{"compound": "ZrAgAl(11-20) surface", "space_group": "P63/mmc", "system": "9.1 Å thin film", "method": "r²SCAN", "electronic DOS in a window of about ±0.2 eV centered on the Fermi energy [states/eV per atom]": 0.967}
{"compound": "La2Y2Ge2O", "space_group": "I4/mmm", "method": "PBEsol", "electronic DOS in a window of about ±0.2 eV centered on the Fermi energy [states/eV per atom]": 0.983, "shear modulus (VRH average) [GPa]": 41.82, "polycrystalline Young's modulus (Hill) [GPa]": 107.0, "elastic modulus C11 [GPa]": 162.8, "elastic modulus C12 [GPa]": 53.11, "elastic modulus C13 [GPa]": 40.07}
{"compound": "ZrTi2Nb6(010) surface", "space_group": "C2/m", "system": "4.6 Å thin film", "method": "PBEsol", "remark": "doubtful", "electronic DOS in a window of about ±0.2 eV centered on the Fermi energy [states/eV per atom]": 1.388}
{"compound": "Ta4NbW(101) surface", "space_group": "P4/mmm", "system": "9.3 Å thin film", "method": "r²SCAN", "electronic DOS in a window of about ±0.2 eV centered on the Fermi energy [states/eV per atom]": 1.083}
{"compound": "In3Se2", "space_group": "R-3m", "method": "HSE06", "electronic DOS in a window of about ±0.2 eV centered on the Fermi energy [states/eV per atom]": 0.201}
{"compound": "Ti2MoGe6", "space_group": "C222", "method": "HSE12", "electronic DOS in a window of about ±0.2 eV centered on the Fermi energy [states/eV per atom]": 0.223}
{"compound": "CoNiSi2(100) surface", "space_group": "P21", "system": "13.2 Å thin film", "method": "r2SCAN+rVV10", "electronic DOS in a window of about ±0.2 eV centered on the Fermi energy [states/eV per atom]": 0.307}
{"compound": "Ni6Cu5Al(001) surface", "space_group": "Immm", "system": "10.7 Å thin film", "method": "vdW-DF2", "electronic DOS in a window of about ±0.2 eV centered on the Fermi energy [states/eV per atom]": 0.925}
{"compound": "Pt4B(0001) surface", "space_group": "R-3m", "system": "21.0 Å thin film", "method": "vdW-DF3-opt2", "electronic DOS in a window of about ±0.2 eV centered on the Fermi energy [states/eV per atom]": 0.720}
{"compound": "gamma-FeSi2", "method": "PBEsol", "electronic DOS in a window of about ±0.2 eV centered on the Fermi energy [states/eV per atom]": 0.856, "average v_F [10⁵ m/s]": 4.218}
{"compound": "ScFeSi(100) surface", "space_group": "P4/nmm", "system": "9.7 Å thin film", "method": "PBEsol", "electronic DOS in a window of about ±0.2 eV centered on the Fermi energy [states/eV per atom]": 0.956, "spin polarization near the Fermi level [%]": -23.46, "highest spin magnetic moment among all atomic sites [Bohr magnetons]": 1.065}
{"compound": "Sc3Se(001) surface", "space_group": "Cmcm", "system": "8.5 Å thin film", "method": "r²SCAN", "electronic DOS in a window of about ±0.2 eV centered on the Fermi energy [states/eV per atom]": 1.147}
{"compound": "LaIrZn", "space_group": "P-6m2", "method": "r²SCAN", "electronic DOS in a window of about ±0.2 eV centered on the Fermi energy [states/eV per atom]": 0.449, "average v_F [10⁵ m/s]": 4.416}
{"compound": "Zr2VCo3(10-10) surface", "space_group": "P63/mmc", "system": "8.7 Å thin film", "method": "HSEsol", "electronic DOS in a window of about ±0.2 eV centered on the Fermi energy [states/eV per atom]": 0.655}
{"compound": "Au2Pd3Sn2(001) surface", "space_group": "C2/m", "system": "13.0 Å thin film", "method": "PBEsol", "electronic DOS in a window of about ±0.2 eV centered on the Fermi energy [states/eV per atom]": 0.382}
{"compound": "La3FeC3(110) surface", "space_group": "Cmcm", "system": "13.4 Å thin film", "method": "HSE03", "electronic DOS in a window of about ±0.2 eV centered on the Fermi energy [states/eV per atom]": 0.279, "spin polarization near the Fermi level [%]": 20.77, "highest spin magnetic moment among all atomic sites [Bohr magnetons]": 1.799}
{"compound": "TiVW", "space_group": "P4/nmm", "system": "(100) surface, 9.3 Å film", "method": "r²SCAN", "electronic DOS in a window of about ±0.2 eV centered on the Fermi energy [states/eV per atom]": 1.084}
{"compound": "AuNiSb", "space_group": "F-43m", "system": "(110) surface, 8.5 Å film", "method": "r2SCAN+rVV10", "electronic DOS in a window of about ±0.2 eV centered on the Fermi energy [states/eV per atom]": 0.527}
{"compound": "Nb5Al3(101) surface", "space_group": "I4/mcm", "system": "6.8 Å thin film", "method": "HSE06", "electronic DOS in a window of about ±0.2 eV centered on the Fermi energy [states/eV per atom]": 0.576}
{"compound": "Sr2Cu", "space_group": "I4/mmm", "method": "r2SCAN+D3(BJ)", "electronic DOS in a window of about ±0.2 eV centered on the Fermi energy [states/eV per atom]": 0.949, "average v_F [10⁵ m/s]": 4.053}
{"compound": "Ag3Cu7(101) surface", "space_group": "P4/mmm", "system": "5.6 Å thin film", "method": "PBEsol", "remark": "doubtful", "electronic DOS in a window of about ±0.2 eV centered on the Fermi energy [states/eV per atom]": 0.354}
{"compound": "MnGa2S4", "space_group": "R3m", "system": "two-dimensional (2D) nanosheet, 2 ML", "method": "LDA", "electronic DOS in a window of about ±0.2 eV centered on the Fermi energy [states/eV per atom]": 0.339, "spin polarization near the Fermi level [%]": -1.18, "highest spin magnetic moment among all atomic sites [Bohr magnetons]": 3.959}
{"compound": "Sc2FeSi2(010) surface", "space_group": "C2/m", "system": "5.9 Å thin film", "method": "PBEsol", "electronic DOS in a window of about ±0.2 eV centered on the Fermi energy [states/eV per atom]": 0.831, "spin polarization near the Fermi level [%]": 2.95, "highest spin magnetic moment among all atomic sites [Bohr magnetons]": 1.179}
{"compound": "Sc2TiRu3Si3(010) surface", "space_group": "Amm2", "system": "11.6 Å thin film", "method": "rev-vdW-DF2", "electronic DOS in a window of about ±0.2 eV centered on the Fermi energy [states/eV per atom]": 0.646}
{"compound": "Sc2Cu2Sn(100) surface", "space_group": "P4/mbm", "system": "10.6 Å thin film", "method": "PBEsol", "remark": "doubtful", "electronic DOS in a window of about ±0.2 eV centered on the Fermi energy [states/eV per atom]": 0.777}
{"compound": "WRh3Al2", "system": "(101) film, about 11 Å thick ({301} on the underlying tetragonal axes), with Co for the outermost Al", "method": "r²SCAN", "electronic DOS in a window of about ±0.2 eV centered on the Fermi energy [states/eV per atom]": 0.465, "spin polarization near the Fermi level [%]": -0.53, "highest spin magnetic moment among all atomic sites [Bohr magnetons]": 2.320}
{"compound": "ordered Ta0.2Nb0.8Mo(110) surface", "space_group": "P4/mmm", "system": "6.8 Å thin film", "method": "r2SCAN+SOC", "electronic DOS in a window of about ±0.2 eV centered on the Fermi energy [states/eV per atom]": 1.100}
{"compound": "BaAu5", "space_group": "P6/mmm", "method": "PBEsol", "electronic DOS in a window of about ±0.2 eV centered on the Fermi energy [states/eV per atom]": 0.402}
{"compound": "BaMgAu2Zn2(10-10) surface", "space_group": "P-3m1", "system": "7.8 Å thin film", "method": "HSE06", "electronic DOS in a window of about ±0.2 eV centered on the Fermi energy [states/eV per atom]": 0.401}
{"compound": "NiAsS(100) surface", "space_group": "Pca21", "system": "11.2 Å thin film", "method": "MS1", "electronic DOS in a window of about ±0.2 eV centered on the Fermi energy [states/eV per atom]": 0.442}
{"compound": "Ru3Ga2Al", "space_group": "Cmmm", "system": "(010) surface, 12.7 Å film", "method": "PBEsol", "electronic DOS in a window of about ±0.2 eV centered on the Fermi energy [states/eV per atom]": 1.015}
{"compound": "Ti6RhNi5(100) surface", "space_group": "C2/m", "system": "19.1 Å thin film", "method": "BEEF-vdW", "electronic DOS in a window of about ±0.2 eV centered on the Fermi energy [states/eV per atom]": 1.189}